{"formula": "AgInAu2Sn", "sg": "P3m1", "case": "at 4 GPa", "xc": "revPBE", "DOS within ~0.2 eV of E_F [states/eV per atom]": 0.328}
{"formula": "vanadium titanium silicide (VTiSi2)", "sg": "No. 47", "xc": "DFT-LDA", "DOS within ~0.2 eV of E_F [states/eV per atom]": 0.682, "mean Fermi velocity ⟨v_F⟩ [10⁵ m/s]": 3.888}
{"formula": "BaZrIn3Sn3", "sg": "P4mm", "xc": "DFT (PBEsol)", "DOS within ~0.2 eV of E_F [states/eV per atom]": 0.609}
{"formula": "intermetallic Li2PbIn", "sg": "No. 225", "xc": "DFT (PBE)", "remark": "doubtful", "DOS within ~0.2 eV of E_F [states/eV per atom]": 0.401, "mean Fermi velocity ⟨v_F⟩ [10⁵ m/s]": 10.35}